At the ωB97M-V//ωB97X-D3(BJ) level, the precursor complex for gas-phase conversion of HCl and Si(NH₂)₄ into NH₃ and SiCl(NH₂)₃ (singlet; second reactant: a molecular model of an amino group; surface modeled: silicon nitride) (remark: not checked against measurements) shows an enthalpy change from the free reactants at 298 K of -34.9 kJ mol⁻¹.

At the r2SCAN-D4//ωB97X-D3(BJ) level, the reactant complex of the gas-phase abstraction Ru(dmpd)2 + CH3 → Ru(CH3C(CH2)CHC(CH2)CH2)(dmpd) + CH4 (doublet; dmpd: 2,4-dimethylpentadienyl) (remark: not checked against measurements) shows an enthalpy change from the free reactants at 298 K of -2.5 kJ mol⁻¹.

At the PBE0-D3(BJ)//ωB97X-D3(BJ) level, the post-reaction complex of the ligand exchange MoCl₄ + Al(CH₃)₃ → Mo(CH₃)Cl₃ + Al(CH₃)₂Cl in the gas phase (triplet state) (remark: not checked against measurements) shows an enthalpy change from the free reactants at 298 K of -147.6 kJ mol⁻¹.

According to r2SCAN-D4//ωB97X-D3(BJ), the post-reaction complex of the ligand exchange IrCl(CO)₃ + BH₃ → IrH(CO)₃ + BH₂Cl in the gas phase (multiplicity = 1) (remark: not checked against measurements) has an enthalpy change from the free reactants at 298 K of -107.8 kJ mol⁻¹.